Computed values

Q: What does DFT-HSE06 give for a Ge dangling bond (backed by two Si and one Ge) with added OH near the interface of SiO2 on relaxed Si0.5Ge0.5(001) (0.9 Å into the Si0.5Ge0.5 from interface 1) (remark: one site in one model; the site was built around H, so may be tight; a lower structure may be missing; the passivant also bonds to other atoms; its rebonding leaves an atom further out short of a bond; not checked against measurements)?
A: The energy released on binding a free OH radical (positive if bound), charge +1 throughout is 3.72 eV.